When the gas-phase dissociative ionization e⁻ + BCl(NMe2)2 → BCl(NMe2)⁺ + NMe2 + 2 e⁻ is calculated with CCSD(T)//ωB97X-D3(BJ) (remark: not checked against measurements), the thermodynamic threshold (T = 0 K) is 11.22 eV. We ran CCSD(T)//ωB97X-D3(BJ) on the gas-phase ion-pair formation e⁻ + GaMe(Me-amd) → Ga(Me-amd)⁺ + CH3⁻ + e⁻ (Me-amd: N,N'-dimethylacetamidinato) (remark: not checked against measurements) and found that its thermodynamic threshold (T = 0 K) is 8.57 eV. When the gas-phase dissociative ionization e⁻ + Ta(CH2SiMe3)Cl4 → Ta(CH2SiMe3)Cl3⁺ + Cl + 2 e⁻ is calculated with PBE0-D3(BJ)//ωB97X-D3(BJ) (remark: not checked against measurements), the thermodynamic threshold (T = 0 K) is 10.27 eV. We ran r2SCAN-D4//ωB97X-D3(BJ) on the gas-phase dissociative ionization e⁻ + Pd(NH2)(acac) → Pd(NH2)⁺ + acac + 2 e⁻ (acac: acetylacetonato) (remark: not checked against measurements) and found that its thermodynamic threshold (T = 0 K) is 11.01 eV. When the gas-phase ion-pair formation e⁻ + Pd(NH2)(acac) → Pd(acac)⁺ + NH2⁻ + e⁻ (acac: acetylacetonato) is calculated with ωB97M-V//ωB97X-D3(BJ) (remark: not checked against measurements), the thermodynamic threshold (T = 0 K) is 9.05 eV. We ran CCSD(T)//ωB97X-D3(BJ) on the dissociative ionization of the gas-phase tetrahydrofuran adduct SiCl2·thf by electron impact into Cl⁺, neutral SiCl·thf and 2 electrons (thf: tetrahydrofuran) (remark: not checked against measurements) and found that its thermodynamic threshold (T = 0 K) is 17.33 eV. When the gas-phase dissociative electron attachment e⁻ + Pt(MeCp)Me → PtMe⁻ + MeCp is calculated with CCSD(T)//ωB97X-D3(BJ) (remark: not checked against measurements; a ground state's spin is unsure), the thermodynamic threshold (T = 0 K) is 1.00 eV. When the gas-phase electron-impact dissociative ionization e + SbCl2(NiPr2) → SbCl2⁺ + NiPr2 + 2e is calculated with ωB97M-V//ωB97X-D3(BJ) (remark: not checked against measurements), the thermodynamic threshold (T = 0 K) is 10.73 eV. When the gas-phase electron-impact dissociative ionization e + Fe(CO)3(OH2) → Fe(CO)2(OH2)⁺ + CO + 2e is calculated with CCSD(T)//ωB97X-D3(BJ) (remark: not checked against measurements; a large triples correction; spin-contaminated), the thermodynamic threshold (T = 0 K) is 7.69 eV. We ran CCSD(T)//ωB97X-D3(BJ) on the gas-phase dissociative ionization e⁻ + MoCl2(NMe2) → MoCl2 + NMe2⁺ (rearranged) + 2 e⁻ (remark: not checked against measurements) and found that its thermodynamic threshold (T = 0 K) is 9.25 eV. When the gas-phase dissociative ionization e⁻ + GaCl(NMe2)2 → GaCl(NMe2) + NMe2⁺ (rearranged) + 2 e⁻ is calculated with B2GP-PLYP-D3(BJ)//ωB97X-D3(BJ) (remark: not checked against measurements), the thermodynamic threshold (T = 0 K) is 8.89 eV. We ran PBE0-D3(BJ)//ωB97X-D3(BJ) on the gas-phase dissociative electron attachment e⁻ + Co(C2Me2)(CO)2(NO) → Co(CO)2(NO)⁻ + MeC≡CMe (C2Me2: 2-butyne) (remark: not checked against measurements) and found that its thermodynamic threshold (T = 0 K) is -0.83 eV. When the gas-phase ion-pair formation e⁻ + Co(CO)2(NO)(NMe3) → Co(CO)2(NMe3)⁺ + NO⁻ + e⁻ is calculated with B2GP-PLYP-D3(BJ)//ωB97X-D3(BJ) (remark: not checked against measurements), the thermodynamic threshold (T = 0 K) is 7.31 eV. We ran PBE0-D3(BJ)//ωB97X-D3(BJ) on the gas-phase dissociative electron attachment e⁻ + Mo(CO)5(NMe3) → Mo(CO)4(NMe3)⁻ + CO (remark: not checked against measurements) and found that its thermodynamic threshold (T = 0 K) is 0.43 eV. When the gas-phase ion-pair formation e⁻ + CrO2(OiPr)2 → CrO2(OiPr)⁻ + OiPr⁺ (rearranged) + e⁻ is calculated with B2GP-PLYP-D3(BJ)//ωB97X-D3(BJ) (remark: not checked against measurements; the double hybrid and the other functionals disagree), the thermodynamic threshold (T = 0 K) is 7.96 eV. We ran CCSD(T)//ωB97X-D3(BJ) on the gas-phase dissociative ionization e⁻ + CoCl2(NCMe) → CoCl(NCMe) + Cl⁺ + 2 e⁻ (NCMe: acetonitrile) (remark: not checked against measurements) and found that its thermodynamic threshold (T = 0 K) is 16.41 eV. We ran ωB97M-V//ωB97X-D3(BJ) on the gas-phase dissociative ionization e⁻ + GaH2(NMe2) → GaH2 + NMe2⁺ (rearranged) + 2 e⁻ (remark: not checked against measurements) and found that its thermodynamic threshold (T = 0 K) is 9.16 eV. We ran CCSD(T)//ωB97X-D3(BJ) on AlCl2(CH3C(NCH3)2) + e⁻ → AlCl2⁺ + CH3C(NCH3)2 + 2 e⁻, gas phase (Me-amd: N,N'-dimethylacetamidinato) (remark: not checked against measurements) and found that its thermodynamic threshold (T = 0 K) is 13.21 eV. We ran r2SCAN-D4//ωB97X-D3(BJ) on the gas-phase ion-pair formation e⁻ + Ni(OH)(hfac) → Ni(hfac)⁺ + OH⁻ + e⁻ (hfac: hexafluoroacetylacetonato) (remark: not checked against measurements) and found that its thermodynamic threshold (T = 0 K) is 10.13 eV. We ran ωB97M-V//ωB97X-D3(BJ) on the gas-phase dissociative electron attachment e⁻ + MnEt(CO)4 → Mn(CO)4⁻ + C2H5 (remark: not checked against measurements; far from the other functionals) and found that its thermodynamic threshold (T = 0 K) is 0.72 eV. When the gas-phase dissociative ionization e⁻ + Sc(NMe2)2(OH) → Sc(NMe2)(OH) + NMe2⁺ (rearranged) + 2 e⁻ is calculated with CCSD(T)//ωB97X-D3(BJ) (remark: not checked against measurements), the thermodynamic threshold (T = 0 K) is 9.60 eV. We ran PBE0-D3(BJ)//ωB97X-D3(BJ) on the gas-phase dissociative ionization e⁻ + Hf(OMe)3(OSiMe3) → Hf(OMe)3 + OSiMe3⁺ (rearranged) + 2 e⁻ (remark: not checked against measurements) and found that its thermodynamic threshold (T = 0 K) is 11.82 eV. We ran CCSD(T)//ωB97X-D3(BJ) on the gas-phase ion-pair formation e⁻ + AlMe(NiPr2) → AlMe⁺ + NiPr2⁻ + e⁻ (remark: not checked against measurements) and found that its thermodynamic threshold (T = 0 K) is 9.35 eV. We ran PBE0-D3(BJ)//ωB97X-D3(BJ) on the gas-phase dissociative electron attachment e⁻ + TeCl(OtBu) → TeCl⁻ + OtBu (remark: not checked against measurements) and found that its thermodynamic threshold (T = 0 K) is -0.05 eV.